Compound, Space group, Case, Functional, Calculated energy band gap [eV]
Sc2SbTe(110) slab, "P4/mmm, no. 123", 8.7 Å film, HSE06, 0.0